First-principles data

Q: What does r2SCAN give for Sc2O3 (scandium(III) oxide) in R-3, #148 (remark: doubtful: it includes the strain energy of another functional's geometry)?
A: The energy relative to the R-3c structure is 60.81 meV/atom.

Task: estimate the PBE+D3(BJ) result for LuAlO3 in R3c.
Answer: energy relative to the R-3c structure -0.59 meV/atom

Task: estimate the rigid-ion Morse (force field) result for ScAlO3 in C2/c.
Answer: energy relative to the R-3c structure -1.71 meV/atom

Q: What does r2SCAN give for NaBiO3 (sodium bismuthate(V)) in C2/m, #12?
A: The energy relative to the R-3c structure is -15.10 meV/atom.

Q: What does PBE+D2 give for NbCuO3 in R-3, #148 (remark: doubtful: it includes the strain energy of another functional's geometry)?
A: The energy relative to the R-3c structure is 47.52 meV/atom.

Task: estimate the PBE result for trigonal LN.
Answer: energy relative to the R-3c structure -29.57 meV/atom

Task: estimate the WC result for β-gallia in C2/m, #12 (remark: doubtful: it includes the strain energy of another functional's geometry).
Answer: energy relative to the R-3c structure 44.86 meV/atom

Q: What does r2SCAN give for AlCl3 (aluminum trichloride) in Pm-3m, #221?
A: The energy relative to the R-3c structure is 175.7 meV/atom.

Task: estimate the r2SCAN result for LaAlO3 in Imma (remark: doubtful: it includes the strain energy of another functional's geometry).
Answer: energy relative to the R-3c structure -0.03 meV/atom

Task: estimate the PBE result for LaGaO3 (lanthanum gallium oxide) in Imma, #74.
Answer: energy relative to the R-3c structure -0.61 meV/atom

Task: estimate the HSE06 result for InF3 (indium(III) fluoride) in R-3c, #167 (relaxed from the R32 structure) (remark: doubtful: it includes the strain energy of another functional's geometry).
Answer: energy relative to the R-3c structure 0.15 meV/atom

Task: estimate the PBEsol result for Al2O3 (aluminium oxide) in R3m, #160.
Answer: energy relative to the R-3c structure 108.7 meV/atom